Formula	Symmetry	Case	Method	Remark	Result
Cl-substituted m-ZrO2(-111), initially bare, with 1.5 O per nm² removed and 2 Cl added for each	-	reaction O(surface) + Cl2(g) → 2 Cl(surface) + 1/2 O2(g), surface unit cell of 1.33 nm²	RPBE//r²SCAN+rVV10	not checked against measurements	average reaction energy from zero to this coverage -0.71 eV
a-In-Ga-O (cation ratio In:Ga = 1:1)	-	O atom (bonded to 1 In and 2 Ga; 1.85 Å from the defect) at interstitial H (charge +1; as a hydroxyl; nearest metals In at 2.6 Å, Ga at 2.8 Å, In at 2.8 Å, Ga at 3.0 Å and Ga at 3.0 Å)	LAK on r²SCAN geometries	such values missed their lab check; a learned potential made the glass	nuclear quadrupole coupling constant C_Q of ¹⁷O 3.34 MHz
(110) rs-MgO/rs-BeO SL	-	3 and 1 cation planes in turn, stress-free, space group Pm, pseudocubic axes a ≤ b	PBEsol	not checked against measurements	lattice parameter a 4.136 Å; lattice parameter b 4.136 Å; length of lattice vector c 4.266 Å; formula-unit volume 18.23 Å^3; largest deviation of α, β or γ from 90° 1.5 °
cleavage of the P(OH)–OH bond in gas-phase P(OH)2	-	-	ωB97M-V//ωB97X-D3(BJ)	not checked against measurements	bond dissociation energy (BDE) at 0 K 4.13 eV
OH-terminated α-cristobalite SiO2(101), 4.9 single SiOH/nm²	-	reaction O-H* + SiMe3(NMe2) + MeNH2 → O-SiMe3* + HNMe2 + MeNH2 (first ligand exchange), surface cell area 1.63 nm²	ωB97M-V//r²SCAN+rVV10	not checked against measurements	joint adsorption energy of the two molecules in the pre-reaction state, bound if negative -1.72 eV; energy of reaction between isolated reactants and isolated products -0.87 eV; reaction energy at the most stable site found, from separated reactants to separated products -1.03 eV; ΔE_rxn from the separated reactants to the adsorbed products, prior to desorption -1.51 eV; energy change on desorption of both gaseous reaction products 0.64 eV
Si–O bond cleavage in Si(OH)3-OSn(OH)3 (tin silicate cluster model) by HF in aqueous solution	-	plus 3 explicit H2O, etchant conc. 1 M, proceeding associatively	B3LYP-D4/C-PCM	this method missed its lab check; the metal has fewer neighbors than in many solids, so may react far more easily than its film; the metal may hold too few waters; forms with a further bridge, which can be much lower, were left out	ΔG at 25 °C from the lower to the upper of the two points defining the ωB97M-V barrier 70.0 kJ/mol
the aqueous cleavage of the Si-O bond of Si(OH)F2-OSiH3 (a cluster model of SiO2) by water (helped by F⁻)	-	3 further explicit waters, etchant at 1 mol/L, associative path	DLPNO-CCSD(T)/CBS//B3LYP-D4 plus ωB97M-V/SMD solvation	this method missed its lab check	relative Gibbs energy of the pre-reactive complex (25 °C, separated reactants as zero) 14.3 kJ/mol; ΔG‡(TS1) vs. separated reactants (Si–O formation + H transfer, 25 °C) 49.9 kJ/mol; ΔG of the adduct intermediate with respect to the separate reactants at 25 °C 14.6 kJ/mol; Gibbs energy of the Si–O cleavage/H-transfer transition state TS2 at 25 °C relative to the reactants at infinite separation 41.6 kJ/mol; relative Gibbs energy of the post-reaction complex (25 °C, separated reactants as zero) 13.9 kJ/mol
aluminum nitride (AlN)	P6_3mc	N PKA, wurtzite (B4), 4-fold coordinated by Al, 192-atom box at 0 K, initial momentum tilted about 3° from [000-1] and 3° from the bond vector toward a neighbor, with the Al atom 1.9 Å ahead lying 0.1 Å off the recoil axis, one simulation with 117 eV transferred to the struck atom	r²SCAN molecular dynamics	-	PKA displacement at t = 292.4 fs 0.32 Å; PKA displacement at t = 437.7 fs 0.75 Å
adsorbed CH3C(CH)(CH3)NH2 on Rh(111)	-	-	rev-vdW-DF2	-	total net Bader charge summed over the adsorbate atoms -0.06 e; adsorbate-induced work function change, one adsorbate per 1.01 nm² -1.21 eV; highest harmonic wavenumber of the adsorbate 3400 cm⁻¹
amorphous InGaZnO4 of low density (5.24 g/cm³)	-	In atom (bonded to 5 O; 3.01 Å from the defect) at interstitial H (charge +1; as a hydroxyl; nearest metals Ga at 2.5 Å, Zn at 2.7 Å, In at 2.9 Å, Ga at 3.0 Å and In at 3.0 Å)	r²SCAN	not checked against measurements; a learned potential made the glass; without the cell's charged background, about 0.2 eV higher per unit of positive charge; with the core hole its sign may differ	initial-state In 1s core-level binding energy shift relative to the In average in the defect-free film 0.10 eV; In 1s binding energy shift in the initial-state approximation, relative to the same atom without the defect 0.13 eV
amorphous Si3N4 bearing 4.3 fluorine atoms and 4.3 NH groups per square nanometer	-	reaction N-H* + HfCp(NMe2)3 → N-Hf(C5H5)(NMe2)2* + HNMe2 (HfCp(NMe2)3 = (cyclopentadienyl)tris(dimethylamido)hafnium), supercell area 1.16 nm², p_gas = 10 Pa	transition-state theory on ωB97M-V//r²SCAN+rVV10	not checked against measurements; its edge-sharing tetrahedra may be unusually reactive; one patch of a glass that a learned potential made; other bonds change too; the slab has a lower form	Arrhenius activation energy for desorption of the gaseous product at 250 °C 0.85 eV; lg(k_des/s⁻¹) for gaseous product desorption, T = 250 °C 11.6
one Ta atom on a free-standing trigonal-prismatic (1H) TaS2 monolayer lacking one S atom in the upper face and the S atom directly beneath it	-	-	RPBE on rev-vdW-DF2 geometries	the same calculation in r2SCAN+rVV10 missed its lab check	depth of the deepest binding site below the free-atom energy (positive if bound) 6.55 eV; ΔETS for atom permeation, referenced to the gas-phase atom -4.45 eV; energy relative to an adatom on the pristine sheet at its deepest site -0.16 eV; energy difference between the penetration transition state and an adatom on the pristine sheet, positive if the transition state is higher 1.93 eV
one Co atom on free-standing monolayer 1H-MoSe2 with two neighbouring empty Se columns	-	-	r²SCAN+rVV10	not checked against measurements; assumes that the spin changes freely; leaving the opening costs more	energy barrier for passing through the monolayer from the landing site 1.66 eV; through-plane migration barrier across the sheet from the deepest site 1.72 eV
TiO2 in the α-PbO2 structure with 3 Ti replaced by Hf in a cell of 8 formula units	-	single SQS, relaxed to zero stress	LDA	the same calculation in r2SCAN+rVV10 missed its lab check; these methods wrongly put other TiO2 phases below rutile; the α-PbO2-type cell's phonons weren't tested	energy with the rutile phase taken as zero -41.6 meV per formula unit
WCl5 + SiH4 → W(SiH3)Cl4 + HCl (silylation, gas phase)	-	-	transition-state theory with Eckart tunneling on PW6B95-D3(BJ)//ωB97X-D3(BJ)	not checked against measurements; strong spin-orbit coupling is left out	common logarithm of the high-pressure limiting rate coefficient in cm³ molecule⁻¹ s⁻¹ at 100 °C -27.9; common logarithm of the high-pressure limiting rate coefficient in cm³ molecule⁻¹ s⁻¹ at 200 °C -24.7; common logarithm of the high-pressure limiting rate coefficient in cm³ molecule⁻¹ s⁻¹ at 300 °C -22.5; common logarithm of the high-pressure limiting rate coefficient in cm³ molecule⁻¹ s⁻¹ at 400 °C -21.0
bcc Mo(100) with one surface Mo vacancy per cell	-	slab cell with in-plane area A = 159 Å^2	r²SCAN	not checked against measurements; the bare face reconstructs in this cell	fraction of reflected electrons with conserved in-plane wavevector 0.64; interband share of electron reflection 0.42
adsorbed CH2CO on Ir(111)	-	-	rev-vdW-DF2	-	vibrational zero-point energy change accompanying adsorption 0.1 eV; total net Bader charge summed over the adsorbate atoms -0.45 e; adsorbate-induced work function change, one adsorbate per 1.03 nm² -0.24 eV; highest harmonic wavenumber of the adsorbate 3077 cm⁻¹
CO adsorbed on Ge(100)-(2×1), with one OH and one H on each dimer, and every OH on the same side of the row	-	coverage 0.78 per nm², intact	r²SCAN+rVV10	not checked against measurements; at best metastable, as a reacted form is lower in r2SCAN+rVV10	adsorption energy, negative when adsorption is favourable -0.22 eV
gaseous GaMe2(OtBu)	-	name: (tert-butoxo)dimethylgallium	ωB97M-V//ωB97X-D3(BJ)	not checked against measurements	vertical ionisation energy (VIE) 9.34 eV; adiabatic ionization energy 8.49 eV
unsupported 8-cation-layer slab model of the (01-12) surface of α-Al2O3 (corundum, R-3c)	-	Miller indices referred to a 4.8 × 4.8 × 13.0 Å cell, under +2% biaxial strain, clean surfaces	r²SCAN+rVV10	not checked against measurements	in-plane stress along the 4.84 Å cell edge in the bulk crystal at the same strain (tensile positive) 9.34 GPa; bulk in-plane stress normal to the 4.84 Å cell axis at the film's strain (negative if compressive) 8.76 GPa; absolute in-plane shear stress of the equally strained bulk along the 4.84 Å lattice vector 0.00 GPa; in-plane surface stress τ in the direction of the 4.84 Å cell vector (positive in tension) -0.16 N/m; in-plane surface stress normal to the 4.84 Å lattice vector (positive = tensile) 1.83 N/m; absolute shear surface stress along the 4.84 Å lattice vector 0.00 N/m
aqueous Si(OH)3-OPO(OH)2 + HF reaction (Si–O cleavage, cluster model of phosphosilicate glass)	-	plus 3 explicit H2O, etchant conc. 1 M, proceeding associatively	ωB97M-V/SMD//B3LYP-D4	this method missed its lab check	gas-phase electronic energy term in the Gibbs free energy barrier ΔG‡ at 25 °C 19.3 kJ/mol; ΔΔG‡_solv (continuum model, 25 °C) 5.8 kJ/mol; zero-point energy contribution to the Gibbs free energy of activation at 25 °C 6.5 kJ/mol; ΔH‡_thermal (25 °C, excl. ZPE) -3.3 kJ/mol; entropic component of the activation free energy (−TΔS, 25 °C) 5.9 kJ/mol
5-layer stack of BN in Ab Ba Ac Cb Bc stacking	-	stacking listed bottom to top, anions in uppercase	rev-vdW-DF2 with spin-orbit coupling	not checked against measurements	valence band edge vs. the vacuum level above the top surface (at 0.95 of the way along Γ→K) -5.756 eV; projected weight of the highest-energy valence band state on layer 1 from the bottom 63 %; projected weight of the highest-energy valence band state on layer 2 from the bottom 37 %; projected weight of the highest-energy valence band state on layer 3 from the bottom 1 %; projected weight of the highest-energy valence band state on layer 4 from the bottom 0.00 %; projected weight of the highest-energy valence band state on layer 5 from the bottom 0.00 %
MgO	Fm-3m	Nb on Mg's site, charge +3, no free-carrier scattering	HSE06 (partly with r²SCAN force constants) + T-matrix and Boltzmann transport	the same calculation in r2SCAN missed its lab check on dopants that give free carriers; the defect's scattering is probably a little low	n_defect for a 10% reduction in κL at 300 K 2e+19 per cm³; n_defect for a 50% reduction in κL at 300 K 2.9e+20 per cm³
rhodium aluminide (RhAl)	Pm-3m	free-standing (100) slab, 1.04 nm thick,, 7-layer slab, Al-terminated on both sides	r²SCAN	not checked against measurements; the relaxation wasn't fully converged; magnetic here, unlike the bulk, perhaps spuriously	excess energy with respect to bulk at 0 K with metallic aluminum as the reference for surplus atoms 0.265 eV per atom; nominal-area surface energy γ (0 K, excess atoms at the chemical potential of bulk Al metal) 1.68 J/m2
the gas-phase reaction CoCp(C2H4)(CO) → CoCp(CO) + C2H4	-	-	CCSD(T)//PBE0-D3(BJ)	a large T1 diagnostic	bond dissociation enthalpy at 298 K 149.0 kJ/mol
gas-phase dissociative electron attachment e⁻ + RhH(chd) → Rh(chd)⁻ + H	-	chd: 1,3-cyclohexadiene	ωB97M-V//ωB97X-D3(BJ)	not checked against measurements	thermodynamic threshold (T = 0 K) 2.66 eV
shorted BaTiO3 FeCAP (P4mm phase, (001) orientation) with RuO2-terminated SrRuO3(001) on both sides	-	single-domain BaO-terminated slab at -3% biaxial misfit strain, 17 cation layers thick, cubic perovskite SrRuO3 constrained to the slab's in-plane lattice, abrupt contacts, polarization directed away from the contact where layer numbering starts	r²SCAN+rVV10	not checked against measurements	g(EF) for cation layer 1 0.015 per eV per cation; g(EF) for cation layer 2 0.0032 per eV per cation; g(EF) for cation layer 3 0.00023 per eV per cation; g(EF) for cation layer 4 3.4e-05 per eV per cation; g(EF) for cation layer 5 1.1e-06 per eV per cation; g(EF) for cation layer 6 1.1e-06 per eV per cation
polar orthorhombic (Pca21) ZrO2 with Mg on 3.12% of the cation sites and compensating vacancies on 1.56% of the O sites	-	(111) film, in-plane biaxial strain +1%, a single quasi-random Zr31MgO63 configuration	r²SCAN+rVV10	-	average Born effective charge of Mg 2.28 e; average Born effective charge of Zr 5.34 e; average Born effective charge of O -2.66 e
c-indium oxide	-	Sb substitutional on In (Sb(In)), In position of site symmetry S6, defect charge +2, defect density 1E20/cm³, electron-phonon scattering not included	r²SCAN + T-matrix and Boltzmann transport	this method missed its lab check on dopants that give free carriers; the defect's scattering is probably a little low	κL at 200 K 21.7 W/(m K); κL at 400 K 9.35 W/(m K); κL at 600 K 6.21 W/(m K)
V_O in a Ti3AlC(001)/m-HfO2(001)/Ti3AlC(001) stack	-	interface #2, 2.0 Å from the electrode's outermost atomic layer, first shell of 1 Al and 2 Hf, 7.5×10¹³/cm²	LAK	one site in one model; only its sign was checked against measurements	electron injection barrier shift (positive = EWF increase) 0.09 eV
interstitial O at the asymmetric 77° grain boundary (9 -5 -4 -3)/(-3 8 -5 -7) in hcp Ru	-	site ranked 98 of 116 from the most stable by a learned potential, 1.09 solute atoms per nm²	PBEsol + Landauer transport	the same calculation in r2SCAN missed its lab check on pure metals' clean boundaries; may depend on the cell's size	ΔRA relative to the clean boundary 0.116 fΩ m²; RA 0.822 fΩ m²; 1 − T̄ for electrons incident from the (9 -5 -4 -3) grain (T̄ = mean transmission probability) 54.9 %; 1 − T̄ for electrons incident from the (-3 8 -5 -7) grain (T̄ = mean transmission probability) 58.2 %; Landauer–Büttiker conductance per unit area 0.6879 ×10¹⁵ S/m²
second intermediate in the aqueous cleavage of the Si-O bond of Si(OSiH3)3-OSiH3 (a cluster model of SiO2) by acid hydrolysis with H3O⁺	-	3 further explicit waters, etchant at 1 mol/L, associative path; at this point: adduct	B3LYP-D4/C-PCM	-	silicon–oxygen separation along the bond to the leaving group 1.969 Å